| Formula | Case | Theory | Remark | Electron energy at the peak of the ionisation cross section [eV] |
|---|---|---|---|---|
| gaseous GaH2(hmds) | name: (bis(trimethylsilyl)amido)dihydridogallium | binary-encounter-Bethe (BEB) theory on G0W0 levels//ωB97X-D3(BJ) | not checked against measurements | 70 |
| gaseous CH2FCHF | name: 1,2-difluoroethyl radical | binary-encounter-Bethe (BEB) theory on G0W0 levels//ωB97X-D3(BJ) | not checked against measurements | 98 |